Calculated properties

| formula | system | theory | remark | result |
|---|---|---|---|---|
| Si–O bond scission in aqueous SiH2(GeH3)-OH, a molecular model of SiGe, by H2O with the aid of H3PO4 | 3 further explicit waters, etchant at 1 mol/L, associative path | LC-ωPBE-D3(BJ)/SMD//B3LYP-D4 | this method missed its lab check; in ωB97M-V/SMD it lies below a neighboring minimum, so is no barrier from that side | first transition-state free energy with respect to infinitely separated reactants (silicon–oxygen bond formation and hydrogen transfer, 25 °C) 43.5 kJ mol⁻¹; G(TS2) − G(separated reactants) for Si–O bond breaking with H transfer at 25 °C 49.2 kJ mol⁻¹ |
| HO2⁻ attack on the Ta-N bond of TaO(OH)2-NHTaO(OH)2 in water, with the O-O bond of HO2⁻ kept intact (cluster model of an oxidised Ta nitride surface) | 3 further explicit waters, etchant at 1 mol/L, a path on which the metal first binds the new group | r2SCAN-D4/SMD//B3LYP-D4 | this method missed its lab check; includes the metal's uptake of water; the metal may hold too few waters; forms with a further bridge, which can be much lower, were left out | Gibbs free energy of the first transition state (Ta-O bond formation) relative to the separated reactants at 25 °C -137.3 kJ mol⁻¹; G(first intermediate) − G(separated reactants) at 25 °C (intermediate with the bond intact and a new non-water group on the metal) -162.9 kJ mol⁻¹; ΔG(separated reactants → TS2) at 25 °C (H transfer) -157.1 kJ mol⁻¹; relative free energy of the bond-intact second intermediate bearing a new non-aqua ligand on the metal (25 °C, sum of isolated reactants set to zero) -195.3 kJ mol⁻¹; relative Gibbs energy of IM3 (bond unbroken, new non-aqua ligand on the metal center, separated reactants = 0, 25 °C) -207.5 kJ mol⁻¹ |
| the aqueous cleavage of the Ge-N bond of GeF3-NHGe(OH)3 (a cluster model of the oxidised surface of a nitride of Ge) by OH⁻ | 3 further explicit waters, etchant at 1 mol/L, associative path | PBE0-D3(BJ)/SMD//B3LYP-D4 | this method missed its lab check; no saddle was found, so a constrained structure stands in for it | Gibbs free energy of the first transition state (Ge-O bond formation) relative to the separated reactants at 25 °C -2.1 kJ mol⁻¹ |
| Si-O bond breaking by H3PO4(aq) in SiO2 modeled as a Si(OH)3-OSiH3 cluster | 2 further explicit waters, etchant at 1 mol/L, associative path | ωB97M-V/SMD//B3LYP-D4 | this method missed its lab check; a structure keeps a stray imaginary mode | Gibbs free energy of the first transition state (Si-O bond formation) relative to the separated reactants at 25 °C 43.1 kJ mol⁻¹; free energy of intermediate 2 (an adduct) with respect to the isolated reactants at 25 °C 57.5 kJ mol⁻¹ |
| Si–N bond scission in aqueous Si(CH3)(NH2)2-NHSiH3, a molecular model of SiCN, by H2O with the aid of NH3 | 3 further explicit waters, etchant at 1 mol/L, associative path | LC-ωPBE-D3(BJ)/SMD//B3LYP-D4 | this method missed its lab check; in ωB97M-V/SMD it lies below a neighboring minimum, so is no barrier from that side | first transition-state free energy with respect to infinitely separated reactants (silicon–oxygen bond formation and hydrogen transfer, 25 °C) 74.1 kJ mol⁻¹; ΔG(separated reactants → TS2) at 25 °C (H transfer) 73.8 kJ mol⁻¹; Gibbs free energy change at 25 °C from the isolated reactants to the third transition state (transfer of hydrogen) 39.6 kJ mol⁻¹; Gibbs free energy change at 25 °C from the separated reactants to transition state 4 (H-transfer step) 34.7 kJ mol⁻¹; free energy of TS5 (Si-N bond breaking) at 25 °C with respect to the separated reactants 21.7 kJ mol⁻¹ |
| reaction of SiH(SiH3)F-SiH3 with H2O2/NH3 in water (Si-Si bond oxidation, silicon cluster model) | 3 further explicit waters, etchant at 1 mol/L, its parts already together, multistep oxidation | PBE0-D3(BJ)/SMD//B3LYP-D4 | this method missed its lab check; no saddle was found, so a constrained structure stands in for it | first transition-state free energy with respect to infinitely separated reactants (silicon–oxygen bond formation and hydrogen transfer, 25 °C) 36.9 kJ mol⁻¹ |
| HF2⁻-induced splitting of NbO(OH)2-ONbO(OH)2 (Nb2O5 model cluster) at its Nb–O bond under aqueous conditions | 3 further explicit waters, etchant at 1 mol/L, a path on which the metal first binds the new group | r2SCAN-D4/SMD//B3LYP-D4 | this method missed its lab check; in ωB97M-V/SMD it lies below a neighboring minimum, so is no barrier from that side; includes the metal's uptake of water; the metal may hold too few waters; forms with a further bridge, which can be much lower, were left out | first transition-state free energy with respect to infinitely separated reactants (niobium–fluorine bond formation and hydrogen transfer, 25 °C) -34.3 kJ mol⁻¹ |
| the aqueous cleavage of the Si-Si bond of SiF3-SiF3 (a cluster model of silicon) by HF2⁻ | 3 further explicit waters, etchant at 1 mol/L, associative path | ωB97M-V/SMD//B3LYP-D4 | this method missed its lab check; no saddle was found, so a constrained structure stands in for it | Gibbs free energy of the first transition state (Si-F bond formation) relative to the separated reactants at 25 °C -22.0 kJ mol⁻¹ |
| Si-C bond oxidation of SiF3-CH2SiH3 (cluster model for SiC or SiCO) by aqueous HO2⁻ | 3 further explicit waters, etchant at 1 mol/L, multistep oxidation | LC-ωPBE-D3(BJ)/SMD//B3LYP-D4 | this method missed its lab check; no saddle was found, so a constrained structure stands in for it; in ωB97M-V/SMD it lies below a neighboring minimum, so is no barrier from that side | Gibbs free energy of the first transition state (Si-O bond formation) relative to the separated reactants at 25 °C 23.6 kJ mol⁻¹ |
| aqueous cleavage of the Si-O bond of Si(OH)3-OAs(OH)2 (a cluster model of arsenic-doped oxide) by H3PO4 with H3O⁺ | 3 further explicit waters, etchant at 1 mol/L, its parts already together, associative path | PBE0-D3(BJ)/SMD//B3LYP-D4 | this method missed its lab check | first transition-state free energy with respect to infinitely separated reactants (silicon–oxygen bond formation and hydrogen transfer, 25 °C) 44.9 kJ mol⁻¹; free energy ΔG of the reaction intermediate referenced to infinitely separated reactants (adduct, 25 °C) 31.8 kJ mol⁻¹; ΔG‡ of TS2 (Si–O scission with 2 H transfers, 25 °C) measured from the separated reactants 52.3 kJ mol⁻¹; free energy of the product complex with respect to the isolated reactants at 25 °C 2.1 kJ mol⁻¹ |
| the aqueous cleavage of the Y-O bond of Y(OH)F(H2O)-OY(OH)2(H2O) (a cluster model of Y2O3) by HF | 3 further explicit waters, etchant at 1 mol/L, a path on which the metal first binds the new group | PBE0-D3(BJ)/SMD//B3LYP-D4 | this method missed its lab check; includes the metal's uptake of water; the metal may hold too few waters; forms with a further bridge, which can be much lower, were left out | Gibbs free energy of the first transition state (Y-F bond formation) relative to the separated reactants at 25 °C -71.5 kJ mol⁻¹; Gibbs free energy change from the separated reactants to the bond-intact intermediate bearing a new non-water ligand on the metal center at 25 °C -105.7 kJ mol⁻¹; G(TS2) − G(separated reactants) for the Y–O bond-breaking step at 25 °C -81.2 kJ mol⁻¹ |
| oxidation of the Si–Si bond in the silicon cluster model Si(OH)3–SiH2F by aqueous peracetic acid | 3 further explicit waters, etchant at 1 mol/L, multistep oxidation | PBE0-D3(BJ)/SMD//B3LYP-D4 | this method missed its lab check; in ωB97M-V/SMD it lies below a neighboring minimum, so is no barrier from that side | first transition-state free energy with respect to infinitely separated reactants (silicon–oxygen bond formation and hydrogen transfer, 25 °C) 21.8 kJ mol⁻¹ |
| Si-Si scission by HF2⁻(aq) (Si model cluster: Si(SiH3)F2-SiH3) | 4 further explicit waters, etchant at 1 mol/L, associative path | ωB97M-V/C-PCM//B3LYP-D4 | this method missed its lab check; no saddle was found, so a constrained structure stands in for it | Gibbs free energy of the first transition state (Si-F bond formation) relative to the separated reactants at 25 °C 38.6 kJ mol⁻¹ |
| Si–Si bond cleavage in the silicon cluster model SiH2F-SiH3 by OH⁻ in the presence of N(CH3)4⁺ in aqueous solution | 3 further explicit waters, etchant at 1 mol/L, its parts already together, associative path | ωB97M-V/C-PCM//B3LYP-D4 | this method missed its lab check; no saddle was found, so a constrained structure stands in for it; in ωB97M-V/SMD it lies below a neighboring minimum, so is no barrier from that side | Gibbs free energy of the first transition state (Si-O bond formation) relative to the separated reactants at 25 °C 29.8 kJ mol⁻¹ |
| Si–Si acid hydrolysis of SiH(SiH3)F-SiH3 (silicon cluster model, aqueous, with H3O⁺) | 3 further explicit waters, etchant at 1 mol/L, associative path | PBE0-D3(BJ)/SMD//B3LYP-D4 | this method missed its lab check; no saddle was found, so a constrained structure stands in for it; probably too high, as the hydronium must stay beside the bond | Gibbs free energy of the first transition state (Si-O bond formation) relative to the separated reactants at 25 °C 74.5 kJ mol⁻¹ |
| HF-induced Hf–O bond scission in HfF3-OSi(OH)3 (a cluster representing hafnium silicate) in water | 3 further explicit waters, etchant at 1 mol/L, a path on which the metal first binds the new group | LC-ωPBE-D3(BJ)/SMD//B3LYP-D4 | this method missed its lab check; includes the metal's uptake of water; the metal may hold too few waters; forms with a further bridge, which can be much lower, were left out | first transition-state free energy with respect to infinitely separated reactants (hafnium–fluorine bond formation and hydrogen transfer, 25 °C) -39.0 kJ mol⁻¹; G(first intermediate) − G(separated reactants) at 25 °C (intermediate with the bond intact and a new non-water group on the metal) -75.6 kJ mol⁻¹; relative free energy of the bond-intact second intermediate bearing a new non-aqua ligand on the metal (25 °C, sum of isolated reactants set to zero) -86.3 kJ mol⁻¹; ΔG(separated reactants → Hf-O cleavage TS3) at 25 °C -60.6 kJ mol⁻¹ |
| In-As bond breaking by HF(aq) in InAs modeled as an In(OH)2(H2O)-AsH2 cluster | 4 further explicit waters, etchant at 1 mol/L, a path on which the metal first binds the new group | ωB97M-V/C-PCM//B3LYP-D4 | this method missed its lab check; no saddle was found, so a constrained structure stands in for it; includes the metal's uptake of water; the metal may hold too few waters | Gibbs free energy of the first transition state (In-F bond formation) relative to the separated reactants at 25 °C 8.6 kJ mol⁻¹ |
| aqueous cleavage of the Sn-O bond of Sn(OH)3-OGa(OH)2(H2O) (a cluster model of an oxide of In, Ga, Zn or Sn, such as IGZO or ITO) by H2O2 (keeping its O-O bond) | 3 further explicit waters, etchant at 1 mol/L, a path on which the metal first binds the new group | r2SCAN-D4/SMD//B3LYP-D4 | this method missed its lab check; includes the metal's uptake of water; the metal may hold too few waters; forms with a further bridge, which can be much lower, were left out | Gibbs free energy of the first transition state (Sn-O bond formation) relative to the separated reactants at 25 °C -51.1 kJ mol⁻¹; G(first intermediate) − G(separated reactants) at 25 °C (intermediate with the bond intact and a new non-water group on the metal) -80.7 kJ mol⁻¹; ΔG(separated reactants → TS2) at 25 °C (H transfer) -76.3 kJ mol⁻¹ |
| the aqueous cleavage of the Si-Ge bond of Si(OH)3-Ge(SiH3)3 (a cluster model of SiGe) by water | 3 further explicit waters, in pure water, associative path | r2SCAN-D4/SMD//B3LYP-D4 | this method missed its lab check; in ωB97M-V/SMD it lies below a neighboring minimum, so is no barrier from that side | Gibbs free energy of the first transition state (Si-O bond formation) relative to the separated reactants at 25 °C 53.6 kJ mol⁻¹; Gibbs free energy change at 25 °C from the isolated reactants to the third transition state (transfer of hydrogen) 12.6 kJ mol⁻¹ |
| aqueous cleavage of the Ga-N bond of Ga(OH)2(H2O)-NHGa(OH)2(H2O) (a cluster model of GaN) by NH2OH (by its O) | 3 further explicit waters, etchant at 1 mol/L, a path on which the metal first binds the new group | ωB97M-V/C-PCM//B3LYP-D4 | this method missed its lab check; includes the metal's uptake of water; the metal may hold too few waters; forms with a further bridge, which can be much lower, were left out | Gibbs free energy of the first transition state (Ga-O bond formation) relative to the separated reactants at 25 °C 17.1 kJ mol⁻¹ |
| Si-N bond breaking by F⁻(aq) in SiCN modeled as a SiF3-N(CH3)2 cluster | 3 further explicit waters, etchant at 1 mol/L, associative path | r2SCAN-D4/SMD//B3LYP-D4 | this method missed its lab check; in ωB97M-V/SMD it lies below a neighboring minimum, so is no barrier from that side | Gibbs free energy of the first transition state (Si-F bond formation) relative to the separated reactants at 25 °C 32.8 kJ mol⁻¹; G_rel(TS2) at 25 °C (Si–O bond making, isolated reactants = 0) 6.9 kJ mol⁻¹; Gibbs free energy change at 25 °C from the separated reactants to the third transition state (3 H transfers) -4.8 kJ mol⁻¹ |
| aqueous SiF3-NHCH3 + HF + H3O⁺ reaction (Si–N cleavage, SiCN cluster model) | 3 further explicit waters, etchant at 1 mol/L, its parts already together, associative path | r2SCAN-D4/SMD//B3LYP-D4 | this method missed its lab check; no saddle was found, so a constrained structure stands in for it; in ωB97M-V/SMD it lies below a neighboring minimum, so is no barrier from that side | Gibbs free energy of the first transition state (Si-O bond formation) relative to the separated reactants at 25 °C 33.3 kJ mol⁻¹ |
| H2O2-mediated cleavage of the Sn–N bond in aqueous solution (O–O bond preserved, oxidised tin nitride surface modelled as a Sn(OH)3-NHSn(OH)3 cluster) | 3 further explicit waters, etchant at 1 mol/L, a path on which the metal first binds the new group | ωB97M-V/SMD//B3LYP-D4 | this method missed its lab check; includes the metal's uptake of water; the metal may hold too few waters; forms with a further bridge, which can be much lower, were left out | first transition-state free energy with respect to infinitely separated reactants (tin–oxygen bond formation and hydrogen transfer, 25 °C) -74.1 kJ mol⁻¹; Gibbs free energy change from the separated reactants to the bond-intact intermediate bearing a new non-water ligand on the metal center at 25 °C -93.8 kJ mol⁻¹; G(TS2) − G(separated reactants) for Sn–N bond breaking with H transfer at 25 °C -34.8 kJ mol⁻¹; free energy of the product complex with respect to the isolated reactants at 25 °C -105.6 kJ mol⁻¹ |
| Si-Ge bond breaking by F⁻(aq) in SiGe modeled as a SiH2(OH)-GeH3 cluster | 3 further explicit waters, etchant at 1 mol/L, associative path | PBE0-D3(BJ)/SMD//B3LYP-D4 | this method missed its lab check; no saddle was found, so a constrained structure stands in for it | Gibbs free energy of the first transition state (Si-F bond formation) relative to the separated reactants at 25 °C 36.9 kJ mol⁻¹ |